Task: estimate the PBEsol result for substitutional Ce (CeC) in C (carbon) (space group No. 227) (neutral) (remark: from a small supercell, whose images affect the defect strongly).
Answer: on-site force constant of Ce (in any direction) 31.8 eV/Å²